When the reaction B-O + HCl → B-Cl + H-O of one molecule with one B-O bond in borophosphosilicate glass with three B and two P to 14 Si (modelled as Si28B6P4O75) (at one 1.37 Å bond picked for a low transition state, with the attacked B bonded to 3 O, and the leaving O to 1 B and 1 Si at an angle of 127° to the bond) is calculated with transition-state theory on r2SCAN+rVV10 (remark: not checked against measurements; the glass is a bond-switching model; the attacked bond doesn't fully break; no tunnelling or back reaction), the log10 of the pre-exponential factor in s⁻¹ at 900 °C, including the zero-point contribution is 12.8.
When the reaction Si-Si + H2O → Si-OH + H-Si of one molecule with one Si-Si bond in amorphous hydrogenated silicon carbide (a-SiC:H) containing 42 at.% hydrogen (Si₄₀C₄₄H₆₀ model) (at one 2.49 Å bond picked for a low product, with the attacked Si bonded to 1 H, 2 C and 1 Si, and the leaving Si to 3 C and 1 Si at angles of 98°, 107° and 135° to the bond) is calculated with transition-state theory on r2SCAN+rVV10 (remark: not checked against measurements; the glass is a bond-switching model; no tunnelling or back reaction), the log10 of the pre-exponential factor in s⁻¹ at 900 °C, including the zero-point contribution is 11.9.
When the reaction Si-N + NH3 → Si-NH2 + H-N of one molecule with one Si-N bond in a-SiCN:H (39 at.% H, Si₃₆N₂₂C₂₈H₅₄) (at one 1.79 Å bond picked for a low product, with the attacked Si bonded to 4 N, and the leaving N to 3 Si at angles of 112° and 127° to the bond) is calculated with transition-state theory on r2SCAN+rVV10 (remark: not checked against measurements; the glass is a bond-switching model; no tunnelling or back reaction), the log10 of the pre-exponential factor in s⁻¹ at 900 °C, including the zero-point contribution is 10.2.
When the reaction Si-OH + HCl → Si-Cl + H2O of one molecule with one Si-OH bond in SiO₂ glass with six Si atoms per OH group (represented by Si₃₆O₇₅H₆) (at one 1.62 Å bond picked for a low transition state, with the attacked Si bonded to 4 O, and the leaving O to 1 H and 1 Si at an angle of 118° to the bond) is calculated with transition-state theory on r2SCAN+rVV10 (remark: not checked against measurements; the glass is a bond-switching model; rough, as the saddle's unstable mode wasn't resolved; a higher saddle may lie on the way; no tunnelling or back reaction), the log10 of the pre-exponential factor in s⁻¹ at 25 °C, including the zero-point contribution is 10.4, the intrinsic rate constant at 400 °C with the molecule in place at the bond (log10 of the value in s⁻¹) is 2.1, the log10 of the number of reactions per bond per second at 400 °C when equilibrated with the gas at 1 bar is -0.9, the log10 of the pre-exponential factor in s⁻¹ at 400 °C, including the zero-point contribution is 10.7, the intrinsic rate constant at 900 °C with the molecule in place at the bond (log10 of the value in s⁻¹) is 5.8 and the log10 of the number of reactions per bond per second at 900 °C when equilibrated with the gas at 1 bar is 1.4.
When the reaction Si-C + NH3 → Si-NH2 + H-C of one molecule with one Si-C bond in hydrogenated amorphous silicon carbonitride (SiCN:H) with 21% H (modelled as Si46N32C26H28) (at one 1.92 Å bond picked for a low transition state, with the attacked Si bonded to 1 H, 1 N and 2 C, and the leaving C to 1 H and 3 Si at angles of 97°, 112° and 133° to the bond) is calculated with transition-state theory on r2SCAN+rVV10 (remark: not checked against measurements; the glass is a bond-switching model; no tunnelling or back reaction), the log10 of the pre-exponential factor in s⁻¹ at 25 °C, including the zero-point contribution is 13.2, the log10 of the pre-exponential factor in s⁻¹ at 400 °C, including the zero-point contribution is 13.1 and the log10 of the pre-exponential factor in s⁻¹ at 900 °C, including the zero-point contribution is 13.0.
We ran transition-state theory on r2SCAN+rVV10 on the reaction Si-CH3 + H2 → Si-H + CH4 of one molecule with one Si-CH3 bond in porous organosilicate glass (SiCOH) with a CH3:Si ratio of 2:3 (Si₂₇C₁₈O₄₅H₅₄ model) (at one 1.83 Å bond picked for a low product, with the attacked Si bonded to 3 O and 1 C, and the leaving C to 3 H and 1 Si at angles of 110°, 110° and 111° to the bond) (remark: not checked against measurements; the glass is a bond-switching model; other bonds change too; no tunnelling or back reaction) and found that its log10 of the pre-exponential factor in s⁻¹ at 900 °C, including the zero-point contribution is 11.5.
When the reaction Si-O + HF → Si-F + H-O of one molecule with one Si-O bond in amorphous SiOCN (hydrogen content 11 at.%, cell composition Si₄₀O₄₀N₁₈C₁₀H₁₄) (at one 1.64 Å bond picked for a low product, with the attacked Si bonded to 3 O and 1 C, and the leaving O to 2 Si at an angle of 144° to the bond) is calculated with transition-state theory on r2SCAN+rVV10 (remark: not checked against measurements; the glass is a bond-switching model; no tunnelling or back reaction), the log10 of the pre-exponential factor in s⁻¹ at 900 °C, including the zero-point contribution is 13.2.
We ran transition-state theory on r2SCAN+rVV10 on the reaction Si-C + HCl → Si-Cl + H-C of one molecule with one Si-C bond in hybrid organosilica glass (SiCOH) with CH₂ substituted for one in four bridging oxygens (simulation cell Si₃₂C₁₆O₄₈H₃₂) (at one 1.85 Å bond picked as typical, with the attacked Si bonded to 2 O and 2 C, and the leaving C to 2 H and 2 Si at angles of 110°, 110° and 111° to the bond) (remark: not checked against measurements; the glass is a bond-switching model; no tunnelling or back reaction) and found that its log10 of the pre-exponential factor in s⁻¹ at 900 °C, including the zero-point contribution is 11.4.